At the HISS level, the complex formed by a C substitutional and a Sb substitutional in Si (N↑ − N↓ equivalent to 0 μB at q = +1 and 1 μB at q = 0) (remark: the pair isn't bound at some charges; such values missed their lab check) shows a ΔE_rel at q = +1, initial geometry q = 0 of 0.72 eV, a S (q = +1, from the q = 0 geometry) of 18, an effective phonon energy ħΩ in charge state +1, along the +1/0 configuration coordinate of 41 meV, an effective phonon energy ħΩ in charge state 0, along the +1/0 configuration coordinate of 22 meV and an emission linewidth at 0 K for hole capture by the 0 charge state of 0.32 eV.